Ba<sub>2</sub>CuAl (space group #160) by HSE06 -> min. optical phonon freq. at Γ (imag. as negative) 52.80 cm⁻¹
MoNb<sub>6</sub>Pd (space group #139) by HSE06 -> ΔE<sub>f</sub> -0.11 eV atom⁻¹
MnFe<sub>2</sub>Ni (space group #139), under biaxial strain of -1% in the (001) plane by MEAM (force field) -> min. optical phonon freq. at Γ (imag. as negative) 166.2 cm⁻¹
GeGa<sub>2</sub>Te<sub>4</sub> (space group #166) by r2SCAN+SOC -> calculated VBM–CBM gap 0.00 eV